Within PBE, tetragonal ordered Hf<sub>0.25</sub>Zr<sub>0.75</sub>SiSe in #107 (remark: doubtful: it includes the strain energy of another functional's geometry) is found to have a ΔE<sub>mix</sub> vs. P4/nmm ZrSiSe and P4/nmm HfSiSe of 0.064 meV/atom.